Relaxed structures from a DFT study of Sc on Si's site at the C core of the basal 90° Shockley partial in SiC (P63mc)

They can include metastable forms and reference structures, such as a clean host or a free molecule. Learned potentials proposed many of the starting structures, and made any amorphous part.

The defect in the dipole's cell (C448ScSi447, charge -1), relaxed in r2SCAN:
896
Lattice="19.5304 -20.1947 -1.4829 17.7455 20.1947 1.5496 0 0 12.3107" pbc="T T T"
C 7.02 -2.945 -0.112
Si 5.299 -2.258 -0.094
C 19.102 -17.971 -0.029
Si 20.904 -17.349 -0.026
C 20.984 -15.451 -0.004
C 15.689 -15.426 -0.013
Si 17.464 -14.803 -0.005
Si 22.78 -14.826 0.004
C 17.5 -12.909 0.015
C 22.816 -12.917 0.028
Si 15.738 -12.278 0.015
Si 21.043 -12.286 0.025
C 10.429 -10.419 0.022
C 15.737 -10.399 0.033
C 21.052 -10.389 0.042
Si 13.964 -9.782 0.032
Si 19.273 -9.76 0.041
C 8.648 -7.955 0.002
C 13.943 -7.905 0.049
Si 10.422 -7.362 0.033
C 31.811 -5.314 0.028
Si 6.94 -4.831 -0.047
Si 28.179 -4.573 0.037
C 33.733 -2.811 -0.006
C 28.168 -2.599 0.002
Si 31.966 -2.149 -0.022
Si 26.388 -12.305 0.051
C 26.399 -10.386 0.055
Si 24.619 -9.743 0.052
C 19.251 -7.863 0.06
C 24.615 -7.825 0.066
C 29.973 -7.819 0.053
Si 15.697 -7.26 0.058
Si 21.022 -7.229 0.066
Si 26.399 -7.174 0.068
C 10.415 -5.519 0.054
C 15.646 -5.377 0.082
C 20.968 -5.338 0.087
C 26.383 -5.252 0.082
Si 12.136 -4.819 0.077
Si 17.392 -4.728 0.088
Si 22.737 -4.691 0.095
C 12.079 -2.932 0.121
C 17.279 -2.836 0.112
C 22.621 -2.798 0.125
Si 10.307 -2.407 0.133
Si 15.481 -2.218 0.12
Si 20.793 -2.187 0.118
Si 26.224 -2.074 0.133
C 15.255 -0.334 0.148
C 20.576 -0.303 0.137
Si 18.769 0.322 0.126
Si 13.419 0.277 0.188
Si 24.046 0.37 0.195
C 25.84 -0.219 0.301
C 9.833 -0.568 0.411
C 8.308 -0.59 1.236
C 29.619 -0.194 1.304
Si 7.887 -2.38 1.45
C 2.884 -0.318 1.449
Si 4.719 0.278 1.387
Si 31.41 0.386 1.426
C 4.939 2.186 1.447
Si 6.79 2.808 1.449
Si 18.246 -17.334 1.512
C 23.655 -15.465 1.543
C 18.328 -15.442 1.531
Si 14.834 -14.778 1.529
Si 20.112 -14.813 1.537
Si 7.766 -7.345 1.532
C 7.778 -5.49 1.512
C 4.426 -2.898 1.462
C 30.997 -2.757 1.531
Si 2.708 -2.214 1.462
Si 34.668 -2.185 1.527
Si 29.208 -2.049 1.501
C 34.874 -0.292 1.492
Si 36.679 0.331 1.507
C 31.585 2.274 1.499
Si 33.361 2.881 1.514
Si 28.166 3.02 1.525
C 6.811 4.72 1.52
C 28.178 4.867 1.541
Si 29.948 5.449 1.539
Si 10.43 10.444 1.546
C 15.799 12.31 1.531
C 21.101 12.282 1.534
Si 17.584 12.931 1.528
Si 22.875 12.891 1.534
Si 12.242 12.978 1.53
C 17.642 14.823 1.507
C 22.912 14.766 1.509
Si 14.099 15.486 1.504
Si 19.435 15.451 1.503
C 19.55 17.346 1.474
Si 17.809 17.995 1.474
C 14.857 -12.896 1.55
C 20.152 -12.913 1.559
C 25.485 -12.926 1.587
Si 13.092 -12.274 1.551
Si 18.384 -12.284 1.558
Si 23.711 -12.288 1.574
C 13.088 -10.409 1.566
C 18.389 -10.395 1.576
C 23.724 -10.382 1.587
Si 11.314 -9.809 1.564
Si 16.614 -9.766 1.575
Si 21.942 -9.752 1.585
Si 27.292 -9.741 1.597
C 11.304 -7.95 1.573
C 16.589 -7.877 1.594
C 21.927 -7.848 1.602
C 27.296 -7.812 1.603
Si 13.054 -7.299 1.588
Si 18.352 -7.243 1.601
Si 23.706 -7.207 1.608
Si 29.079 -7.166 1.591
C 13.019 -5.426 1.612
C 18.296 -5.356 1.623
C 23.665 -5.308 1.628
C 29.092 -5.232 1.578
Si 9.544 -4.919 1.591
Si 14.751 -4.752 1.623
Si 20.054 -4.713 1.63
Si 30.924 -4.658 1.564
Si 25.445 -4.643 1.632
C 9.56 -3.095 1.649
C 10.502 2.097 1.641
C 15.937 2.202 1.645
C 21.249 2.229 1.645
C 26.43 2.389 1.638
Si 12.295 2.769 1.642
Si 17.698 2.836 1.637
Si 22.986 2.876 1.645
C 12.239 4.678 1.603
C 17.614 4.726 1.61
C 22.921 4.76 1.61
Si 8.627 5.305 1.563
Si 14.019 5.332 1.603
Si 19.378 5.364 1.606
Si 24.663 5.43 1.596
C 8.638 7.238 1.558
C 13.994 7.242 1.579
C 19.339 7.256 1.583
C 24.643 7.299 1.577
C 29.954 7.318 1.559
Si 12.207 7.872 1.571
Si 17.558 7.879 1.578
Si 22.869 7.893 1.579
Si 28.18 7.92 1.562
C 12.208 9.786 1.553
C 17.55 9.769 1.557
C 22.856 9.764 1.562
Si 15.776 10.408 1.551
Si 21.089 10.397 1.556
Si 26.397 10.379 1.564
C 14.649 -2.86 1.654
C 19.935 -2.821 1.654
C 25.351 -2.744 1.669
Si 12.86 -2.258 1.669
Si 18.126 -2.201 1.652
Si 23.486 -2.156 1.668
C 12.559 -0.377 1.747
C 17.921 -0.316 1.666
C 23.219 -0.278 1.72
Si 16.104 0.308 1.676
Si 21.418 0.338 1.68
Si 10.66 0.187 1.862
Si 26.622 0.544 1.883
Si 7.481 0.212 2.737
Si 28.831 0.548 2.807
C 5.6 -0.363 2.898
Si 6.934 -4.852 3.041
C 7.006 -2.986 2.993
Si 5.329 -2.254 2.978
C 32.234 -0.262 2.979
Si 2.051 0.321 2.979
Si 34.033 0.348 3.026
C 7.68 2.119 2.981
C 2.236 2.215 2.995
C 29.007 2.394 3.043
Si 4.059 2.826 2.986
Si 30.767 2.942 3.045
Si 5.927 5.353 3.047
C 14.974 14.842 3.047
C 20.286 14.801 3.047
Si 22.068 15.417 3.045
Si 16.778 15.465 3.042
C 16.891 17.362 3.018
C 19.1 -17.969 3.05
Si 20.902 -17.345 3.052
C 15.689 -15.425 3.065
C 20.982 -15.449 3.075
Si 17.464 -14.803 3.072
Si 22.777 -14.827 3.082
C 17.5 -12.909 3.093
C 22.814 -12.918 3.107
Si 15.737 -12.278 3.092
Si 21.042 -12.286 3.103
Si 26.388 -12.306 3.129
C 10.428 -10.419 3.099
C 15.737 -10.398 3.11
C 21.052 -10.389 3.12
C 26.4 -10.387 3.134
Si 13.963 -9.781 3.108
Si 19.273 -9.76 3.119
Si 24.619 -9.744 3.13
C 8.648 -7.953 3.078
C 13.942 -7.903 3.124
C 19.251 -7.863 3.137
C 24.615 -7.826 3.144
C 29.973 -7.82 3.131
Si 10.42 -7.358 3.11
Si 15.697 -7.26 3.134
Si 21.022 -7.23 3.144
Si 26.399 -7.174 3.146
C 10.413 -5.512 3.131
C 31.811 -5.314 3.106
Si 28.178 -4.572 3.115
C 33.733 -2.811 3.073
C 28.168 -2.599 3.08
Si 31.966 -2.149 3.056
C 34.204 2.239 3.051
Si 9.536 2.695 3.136
C 9.527 4.636 3.119
C 14.936 4.71 3.148
C 25.545 4.83 3.136
C 30.812 4.815 3.073
Si 11.319 5.299 3.132
Si 16.708 5.352 3.144
Si 22.03 5.381 3.145
Si 27.3 5.465 3.09
C 11.311 7.227 3.11
C 16.672 7.251 3.12
C 21.996 7.266 3.121
C 27.295 7.324 3.099
Si 9.531 7.873 3.097
Si 14.885 7.873 3.115
Si 20.219 7.883 3.118
Si 25.519 7.911 3.111
C 9.538 9.797 3.086
C 14.882 9.774 3.094
C 20.207 9.766 3.098
C 25.511 9.77 3.104
Si 13.105 10.42 3.089
Si 18.438 10.403 3.092
Si 23.738 10.386 3.097
C 13.126 12.332 3.071
C 18.456 12.297 3.071
C 23.74 12.257 3.078
Si 14.92 12.946 3.067
Si 20.233 12.917 3.069
C 15.646 -5.377 3.157
C 20.969 -5.338 3.164
C 26.383 -5.252 3.159
Si 12.137 -4.818 3.155
Si 17.392 -4.728 3.165
Si 22.737 -4.691 3.173
C 12.083 -2.935 3.2
C 17.278 -2.835 3.188
C 22.621 -2.798 3.202
Si 10.316 -2.403 3.216
Si 15.479 -2.219 3.194
Si 20.793 -2.186 3.195
Si 26.224 -2.074 3.21
C 15.252 -0.334 3.22
C 20.577 -0.303 3.214
Si 18.77 0.323 3.203
C 13.243 2.171 3.192
C 18.605 2.215 3.18
C 23.866 2.26 3.19
Si 15.015 2.816 3.179
Si 20.355 2.851 3.178
Si 25.569 2.97 3.175
C 20.275 4.737 3.15
Si 13.415 0.277 3.259
Si 24.046 0.37 3.273
C 25.84 -0.219 3.379
C 9.897 -0.569 3.517
C 8.305 -0.546 4.178
C 29.618 -0.194 4.381
C 4.434 -2.878 4.532
Si 7.889 -2.382 4.513
Si 2.711 -2.214 4.535
C 2.92 -0.319 4.504
Si 4.753 0.291 4.457
Si 31.409 0.386 4.504
C 4.935 2.186 4.521
Si 6.777 2.775 4.522
C 17.987 19.891 4.536
Si 18.245 -17.333 4.59
C 23.657 -15.469 4.619
C 18.327 -15.441 4.609
Si 14.834 -14.778 4.607
Si 20.111 -14.812 4.616
C 14.857 -12.896 4.628
C 20.151 -12.912 4.637
Si 13.092 -12.274 4.628
Si 18.384 -12.284 4.636
C 13.089 -10.409 4.643
Si 11.313 -9.809 4.64
C 11.304 -7.949 4.649
Si 7.768 -7.351 4.612
C 7.78 -5.499 4.594
Si 30.923 -4.658 4.642
C 30.996 -2.757 4.608
Si 34.666 -2.185 4.606
Si 29.207 -2.05 4.579
C 34.871 -0.291 4.573
Si 36.675 0.333 4.588
C 31.585 2.274 4.577
Si 33.36 2.881 4.592
Si 28.166 3.02 4.603
C 6.817 4.688 4.58
C 28.178 4.867 4.618
Si 8.626 5.291 4.641
Si 29.948 5.449 4.617
C 8.636 7.227 4.635
C 29.954 7.318 4.636
Si 12.204 7.866 4.647
Si 28.179 7.92 4.639
C 12.207 9.782 4.629
C 17.55 9.77 4.635
C 22.856 9.764 4.639
Si 10.43 10.443 4.623
Si 15.776 10.408 4.629
Si 21.089 10.396 4.633
Si 26.397 10.38 4.64
C 15.799 12.31 4.609
C 21.099 12.28 4.612
Si 17.584 12.931 4.606
Si 22.872 12.885 4.613
Si 12.242 12.977 4.607
C 17.642 14.822 4.585
C 22.908 14.756 4.591
Si 14.098 15.486 4.582
Si 19.434 15.45 4.581
C 19.546 17.345 4.555
Si 17.806 17.995 4.554
C 25.488 -12.939 4.66
Si 23.713 -12.293 4.65
C 18.389 -10.394 4.654
C 23.725 -10.385 4.664
Si 16.614 -9.766 4.653
Si 21.942 -9.753 4.663
Si 27.292 -9.741 4.674
C 16.59 -7.877 4.67
C 21.928 -7.849 4.68
C 27.296 -7.812 4.681
Si 13.055 -7.3 4.664
Si 18.352 -7.243 4.678
Si 23.706 -7.207 4.686
Si 29.08 -7.166 4.669
C 13.022 -5.428 4.688
C 18.297 -5.356 4.699
C 23.665 -5.308 4.705
C 29.091 -5.232 4.655
Si 9.542 -4.917 4.67
Si 14.753 -4.754 4.7
Si 20.054 -4.713 4.707
Si 25.445 -4.643 4.709
C 9.558 -3.088 4.729
C 14.655 -2.862 4.731
C 19.936 -2.821 4.73
C 25.35 -2.744 4.746
Si 12.869 -2.261 4.747
Si 18.127 -2.202 4.728
Si 23.486 -2.156 4.746
C 17.922 -0.317 4.741
Si 16.106 0.308 4.749
C 10.51 2.088 4.721
C 15.938 2.201 4.722
C 21.248 2.229 4.722
C 26.43 2.389 4.716
Si 12.3 2.768 4.72
Si 17.699 2.836 4.715
Si 22.986 2.876 4.722
C 12.237 4.674 4.68
C 17.615 4.726 4.688
C 22.921 4.76 4.688
Si 14.019 5.331 4.68
Si 19.378 5.364 4.684
Si 24.663 5.43 4.673
C 13.992 7.241 4.656
C 19.339 7.257 4.66
C 24.643 7.299 4.654
Si 17.558 7.879 4.656
Si 22.869 7.893 4.656
C 12.583 -0.379 4.829
C 23.218 -0.278 4.798
Si 21.418 0.338 4.758
Si 10.705 0.184 4.953
Si 26.622 0.544 4.961
Si 7.491 0.214 5.803
Si 28.831 0.548 5.885
C 5.617 -0.359 5.97
Si 2.074 0.32 6.05
C 19.102 -17.969 6.126
Si 20.904 -17.345 6.13
C 15.689 -15.425 6.143
Si 6.937 -4.851 6.118
C 7.015 -2.98 6.066
Si 5.336 -2.254 6.057
Si 31.965 -2.149 6.134
C 32.231 -0.262 6.057
Si 34.03 0.349 6.103
C 7.682 2.113 6.052
C 2.24 2.213 6.07
C 34.203 2.24 6.129
C 29.007 2.394 6.12
Si 4.058 2.824 6.067
Si 30.767 2.943 6.123
Si 5.932 5.336 6.12
C 13.126 12.331 6.148
C 18.457 12.298 6.148
Si 14.92 12.945 6.144
Si 20.235 12.918 6.147
C 14.974 14.841 6.125
C 20.288 14.804 6.124
Si 22.071 15.422 6.12
Si 16.777 15.465 6.12
C 16.89 17.362 6.097
C 20.983 -15.45 6.151
Si 17.464 -14.802 6.151
Si 22.778 -14.828 6.161
C 17.5 -12.909 6.171
C 22.814 -12.919 6.183
Si 15.737 -12.278 6.17
Si 21.042 -12.287 6.18
Si 26.389 -12.307 6.203
C 10.429 -10.42 6.176
C 15.737 -10.399 6.187
C 21.052 -10.39 6.197
C 26.4 -10.388 6.209
Si 13.964 -9.782 6.185
Si 19.273 -9.76 6.197
Si 24.62 -9.744 6.207
C 8.65 -7.958 6.156
C 13.944 -7.906 6.2
C 19.251 -7.864 6.215
C 24.615 -7.826 6.221
C 29.973 -7.82 6.208
Si 10.421 -7.359 6.186
Si 15.698 -7.261 6.211
Si 21.022 -7.23 6.222
Si 26.399 -7.174 6.223
C 10.415 -5.513 6.206
C 15.649 -5.379 6.234
C 20.968 -5.338 6.242
C 26.382 -5.252 6.237
C 31.811 -5.314 6.184
Si 12.142 -4.824 6.231
Si 17.394 -4.729 6.242
Si 28.178 -4.573 6.193
C 33.731 -2.811 6.15
C 28.167 -2.599 6.158
Si 9.546 2.688 6.216
C 9.528 4.629 6.198
C 14.936 4.71 6.224
C 20.275 4.736 6.228
C 25.545 4.83 6.213
C 30.812 4.815 6.15
Si 11.319 5.296 6.21
Si 16.708 5.352 6.221
Si 22.03 5.381 6.222
Si 27.3 5.465 6.168
C 11.311 7.223 6.188
C 16.671 7.251 6.198
C 21.996 7.265 6.199
C 27.295 7.324 6.176
Si 9.53 7.869 6.174
Si 14.884 7.872 6.192
Si 20.219 7.882 6.196
Si 25.52 7.911 6.189
C 9.538 9.794 6.163
C 14.882 9.773 6.171
C 20.207 9.765 6.176
C 25.511 9.77 6.181
Si 13.105 10.418 6.165
Si 18.438 10.403 6.17
Si 23.738 10.384 6.175
C 23.74 12.255 6.156
Si 22.737 -4.691 6.25
C 12.092 -2.941 6.275
C 17.284 -2.837 6.264
C 22.621 -2.798 6.28
Si 10.327 -2.41 6.293
Si 15.488 -2.22 6.27
Si 20.793 -2.187 6.273
Si 26.224 -2.074 6.288
C 15.266 -0.335 6.296
C 20.576 -0.304 6.292
Si 13.44 0.275 6.337
Si 18.769 0.322 6.28
C 13.248 2.169 6.27
C 18.605 2.214 6.258
C 23.866 2.26 6.268
Si 15.018 2.817 6.257
Si 20.355 2.85 6.256
Si 25.569 2.969 6.253
Si 24.046 0.37 6.351
C 25.84 -0.219 6.457
C 9.915 -0.575 6.573
C 8.334 -0.555 7.2
C 29.618 -0.194 7.459
Si 4.773 0.288 7.547
C 4.436 -2.878 7.606
Si 7.899 -2.385 7.591
Si 2.714 -2.215 7.612
C 2.934 -0.32 7.58
C 34.872 -0.291 7.645
Si 31.408 0.386 7.582
C 4.941 2.182 7.601
Si 6.78 2.769 7.607
C 19.551 17.348 7.63
Si 17.809 17.995 7.63
C 18.002 19.891 7.607
Si 18.246 -17.334 7.667
C 23.659 -15.47 7.695
C 18.328 -15.441 7.686
Si 14.834 -14.778 7.685
Si 20.112 -14.813 7.694
C 14.857 -12.896 7.706
C 20.152 -12.913 7.715
C 25.486 -12.93 7.732
Si 13.092 -12.274 7.706
Si 18.384 -12.284 7.714
Si 23.712 -12.29 7.726
C 13.089 -10.409 7.721
C 18.389 -10.395 7.731
C 23.724 -10.383 7.742
Si 11.314 -9.811 7.717
Si 16.614 -9.766 7.731
Si 21.942 -9.752 7.741
C 11.305 -7.952 7.725
C 16.589 -7.877 7.749
Si 7.769 -7.355 7.688
Si 13.057 -7.305 7.74
Si 29.079 -7.167 7.746
C 7.783 -5.505 7.668
C 29.091 -5.232 7.733
Si 9.544 -4.922 7.746
Si 30.923 -4.658 7.72
C 30.996 -2.757 7.686
Si 34.667 -2.185 7.682
Si 29.207 -2.049 7.657
Si 36.677 0.333 7.659
C 31.585 2.275 7.655
Si 33.36 2.881 7.67
Si 28.165 3.02 7.681
C 6.82 4.683 7.657
C 28.178 4.867 7.696
Si 8.627 5.289 7.719
Si 29.948 5.449 7.694
C 8.636 7.226 7.712
C 13.992 7.24 7.733
C 19.339 7.256 7.738
C 24.643 7.299 7.732
C 29.954 7.317 7.714
Si 12.204 7.866 7.725
Si 17.558 7.879 7.733
Si 22.868 7.893 7.734
Si 28.18 7.919 7.716
C 12.207 9.781 7.706
C 17.55 9.77 7.712
C 22.856 9.763 7.717
Si 10.43 10.443 7.7
Si 15.776 10.408 7.706
Si 21.089 10.396 7.711
Si 26.398 10.377 7.718
C 15.799 12.31 7.686
C 21.1 12.281 7.689
Si 17.585 12.931 7.684
Si 22.873 12.886 7.69
Si 12.242 12.977 7.684
C 17.643 14.823 7.663
C 22.909 14.761 7.666
Si 14.098 15.486 7.66
Si 19.435 15.452 7.658
Si 27.292 -9.741 7.752
C 21.927 -7.848 7.758
C 27.296 -7.813 7.758
Si 18.352 -7.243 7.756
Si 23.706 -7.207 7.763
C 13.027 -5.436 7.762
C 18.296 -5.356 7.778
C 23.665 -5.308 7.783
Si 14.757 -4.757 7.777
Si 20.054 -4.713 7.785
Si 25.444 -4.643 7.787
C 9.567 -3.094 7.804
C 14.667 -2.865 7.805
C 19.936 -2.821 7.809
C 25.35 -2.744 7.824
Si 12.886 -2.27 7.821
Si 18.127 -2.202 7.807
Si 23.486 -2.156 7.824
C 17.922 -0.317 7.821
Si 16.107 0.307 7.831
Si 21.417 0.338 7.836
C 10.516 2.075 7.798
C 15.938 2.2 7.801
C 21.248 2.229 7.8
C 26.429 2.389 7.794
Si 12.302 2.766 7.797
Si 17.699 2.836 7.793
Si 22.986 2.876 7.8
C 12.238 4.673 7.758
C 17.615 4.725 7.765
C 22.921 4.759 7.765
Si 14.019 5.33 7.757
Si 19.378 5.364 7.762
Si 24.663 5.43 7.751
C 12.609 -0.387 7.896
C 23.218 -0.278 7.875
Si 10.752 0.159 8.008
Si 26.622 0.544 8.039
Si 7.542 0.198 8.861
Si 28.83 0.548 8.963
C 7.005 -3.007 9.127
Si 5.339 -2.265 9.138
C 5.644 -0.369 9.064
C 32.233 -0.262 9.134
Si 2.06 0.32 9.117
C 7.691 2.109 9.14
C 2.242 2.214 9.146
C 19.103 -17.971 9.203
Si 20.905 -17.349 9.207
C 20.985 -15.451 9.229
C 15.689 -15.426 9.221
Si 17.464 -14.803 9.228
Si 22.78 -14.828 9.238
C 17.5 -12.909 9.248
Si 15.738 -12.278 9.248
C 8.649 -7.957 9.235
Si 6.932 -4.865 9.19
C 33.732 -2.811 9.227
C 28.167 -2.599 9.235
Si 31.966 -2.149 9.211
Si 34.033 0.349 9.18
C 34.204 2.239 9.206
C 29.007 2.394 9.198
Si 4.066 2.82 9.152
Si 30.767 2.943 9.201
C 30.812 4.815 9.228
Si 5.929 5.348 9.193
Si 27.3 5.465 9.246
C 9.538 9.796 9.239
C 14.882 9.773 9.248
Si 13.105 10.42 9.242
Si 18.438 10.403 9.248
C 13.126 12.332 9.225
C 18.457 12.298 9.226
C 23.74 12.253 9.232
Si 14.92 12.945 9.222
Si 20.235 12.917 9.224
C 14.974 14.841 9.202
C 20.288 14.804 9.201
Si 22.072 15.421 9.197
Si 16.777 15.465 9.197
C 16.89 17.362 9.172
C 22.816 -12.918 9.26
Si 21.043 -12.287 9.258
Si 26.389 -12.306 9.281
C 10.429 -10.42 9.254
C 15.737 -10.399 9.265
C 21.052 -10.389 9.275
C 26.399 -10.387 9.287
Si 13.964 -9.782 9.264
Si 19.273 -9.76 9.274
Si 24.619 -9.743 9.285
C 13.943 -7.905 9.281
C 19.25 -7.863 9.293
C 24.615 -7.826 9.299
C 29.973 -7.819 9.286
Si 10.423 -7.363 9.263
Si 15.697 -7.261 9.291
Si 21.022 -7.23 9.299
Si 26.399 -7.174 9.301
C 10.421 -5.519 9.281
C 15.647 -5.378 9.314
C 20.968 -5.338 9.32
C 26.383 -5.252 9.315
C 31.811 -5.314 9.261
Si 12.154 -4.835 9.307
Si 17.393 -4.729 9.321
Si 22.737 -4.691 9.328
Si 28.178 -4.573 9.27
C 12.126 -2.965 9.347
C 17.281 -2.837 9.345
C 13.245 2.168 9.349
C 18.605 2.214 9.336
C 23.866 2.26 9.345
Si 9.547 2.69 9.292
Si 15.016 2.815 9.335
Si 20.355 2.85 9.334
Si 25.569 2.969 9.33
C 9.529 4.632 9.274
C 14.936 4.709 9.302
C 20.275 4.736 9.305
C 25.545 4.83 9.291
Si 11.32 5.298 9.288
Si 16.708 5.352 9.299
Si 22.029 5.38 9.3
C 11.312 7.225 9.266
C 16.672 7.251 9.275
C 21.995 7.265 9.276
C 27.295 7.324 9.254
Si 9.531 7.872 9.251
Si 14.884 7.872 9.269
Si 20.219 7.882 9.273
Si 25.52 7.91 9.267
C 20.207 9.765 9.253
C 25.512 9.769 9.259
Si 23.738 10.383 9.252
C 22.62 -2.798 9.358
Si 10.375 -2.442 9.355
Si 15.485 -2.221 9.352
Si 20.792 -2.187 9.351
Si 26.224 -2.074 9.366
C 15.261 -0.336 9.379
C 20.576 -0.304 9.37
Si 13.429 0.274 9.423
Si 18.769 0.322 9.359
Si 24.045 0.37 9.428
C 25.84 -0.219 9.534
C 10.013 -0.63 9.588
C 8.51 -0.668 10.091
C 29.619 -0.194 10.537
Si 7.939 -2.401 10.609
C 2.896 -0.321 10.638
Si 4.731 0.273 10.638
Si 18.247 -17.335 10.744
C 7.783 -5.499 10.746
C 4.426 -2.896 10.675
Si 2.709 -2.217 10.684
Si 29.207 -2.05 10.734
C 34.874 -0.292 10.724
Si 36.68 0.332 10.737
Si 31.41 0.386 10.659
C 4.95 2.179 10.686
C 31.585 2.274 10.732
Si 6.798 2.809 10.706
Si 33.361 2.881 10.747
C 6.815 4.716 10.723
C 22.906 14.75 10.741
C 17.642 14.822 10.74
Si 14.098 15.486 10.737
Si 19.434 15.45 10.735
C 19.547 17.345 10.703
Si 17.807 17.995 10.704
C 17.993 19.891 10.676
C 23.659 -15.467 10.773
C 18.329 -15.442 10.764
Si 14.834 -14.778 10.763
Si 20.113 -14.814 10.771
C 14.857 -12.896 10.783
C 20.152 -12.913 10.792
C 25.488 -12.93 10.814
Si 13.092 -12.274 10.784
Si 18.385 -12.284 10.791
Si 23.713 -12.29 10.805
C 13.089 -10.409 10.799
C 18.389 -10.395 10.809
C 23.724 -10.383 10.819
Si 11.314 -9.81 10.796
Si 16.614 -9.766 10.809
Si 21.942 -9.752 10.818
Si 27.292 -9.741 10.83
C 11.304 -7.951 10.805
C 16.589 -7.877 10.827
C 21.927 -7.848 10.835
C 27.296 -7.812 10.836
Si 7.768 -7.351 10.768
Si 13.055 -7.303 10.823
Si 18.352 -7.243 10.834
Si 23.706 -7.207 10.841
Si 29.079 -7.166 10.824
C 13.024 -5.433 10.849
C 29.091 -5.232 10.811
Si 9.552 -4.93 10.822
Si 30.924 -4.658 10.797
C 30.997 -2.757 10.764
Si 34.668 -2.185 10.76
Si 28.165 3.02 10.759
C 12.238 4.675 10.836
C 17.614 4.725 10.843
C 22.921 4.759 10.843
C 28.178 4.867 10.774
Si 8.632 5.303 10.798
Si 14.019 5.33 10.834
Si 19.378 5.364 10.839
Si 24.663 5.43 10.829
Si 29.948 5.449 10.772
C 8.638 7.236 10.788
C 13.993 7.241 10.811
C 19.339 7.256 10.816
C 24.643 7.298 10.81
C 29.954 7.317 10.792
Si 12.207 7.872 10.802
Si 17.558 7.879 10.811
Si 22.869 7.893 10.812
Si 28.18 7.919 10.794
C 12.208 9.785 10.783
C 17.55 9.77 10.79
C 22.856 9.763 10.795
Si 10.43 10.444 10.778
Si 15.776 10.408 10.784
Si 21.088 10.394 10.789
Si 26.398 10.378 10.797
C 15.799 12.31 10.764
C 21.098 12.278 10.767
Si 17.584 12.931 10.761
Si 22.871 12.881 10.766
Si 12.242 12.977 10.762
C 18.296 -5.356 10.856
C 23.665 -5.308 10.861
Si 14.754 -4.754 10.858
Si 20.053 -4.713 10.863
Si 25.445 -4.643 10.865
C 9.592 -3.111 10.869
C 14.658 -2.863 10.89
C 19.935 -2.821 10.887
C 25.35 -2.744 10.902
Si 12.872 -2.262 10.903
Si 18.126 -2.202 10.886
Si 23.486 -2.156 10.902
C 17.921 -0.317 10.9
Si 16.105 0.307 10.911
Si 21.417 0.338 10.914
C 10.497 2.088 10.877
C 15.937 2.201 10.879
C 21.248 2.229 10.878
C 26.43 2.389 10.871
Si 12.295 2.764 10.876
Si 17.698 2.836 10.871
Si 22.986 2.876 10.878
C 12.582 -0.379 10.987
C 23.218 -0.278 10.953
Si 10.675 0.177 11.079
Si 26.622 0.544 11.116
Sc 7.505 0.197 11.838
Si 28.831 0.548 12.04
C 5.41 -0.429 12.168
C 32.234 -0.262 12.212
Si 2.067 0.314 12.206
C 2.241 2.21 12.224
C 7.72 2.32 12.246
Si 4.064 2.821 12.228
Si 34.034 0.348 12.258
C 34.204 2.239 12.284
C 29.007 2.394 12.276
Si 30.767 2.942 12.279
C 30.812 4.815 12.306
Si 5.932 5.347 12.278
Si 27.3 5.465 12.324
C 11.32 7.239 12.343
C 27.295 7.324 12.332
Si 9.534 7.875 12.329
Si 14.884 7.873 12.347
Si 25.519 7.911 12.344
C 9.538 9.799 12.318
C 14.882 9.773 12.326
C 20.207 9.765 12.332
C 25.511 9.77 12.337
Si 13.105 10.42 12.321
Si 18.437 10.402 12.325
Si 23.738 10.385 12.331
C 13.126 12.332 12.304
C 18.456 12.297 12.304
C 23.74 12.255 12.311
Si 14.92 12.946 12.3
Si 20.233 12.916 12.302
C 14.974 14.841 12.279
C 20.285 14.801 12.278
Si 22.068 15.416 12.27
Si 16.778 15.465 12.275
C 16.891 17.362 12.25
C 13.242 2.171 12.427
C 18.605 2.215 12.414
C 23.866 2.26 12.423
Si 9.533 2.746 12.374
Si 15.014 2.816 12.413
Si 20.355 2.851 12.411
Si 25.569 2.97 12.408
C 9.554 4.677 12.353
C 14.935 4.71 12.38
C 20.275 4.736 12.383
C 25.545 4.83 12.369
Si 11.329 5.318 12.366
Si 16.708 5.352 12.377
Si 22.029 5.381 12.378
C 16.671 7.251 12.353
C 21.995 7.266 12.354
Si 20.219 7.882 12.351
C 17.996 19.89 13.76
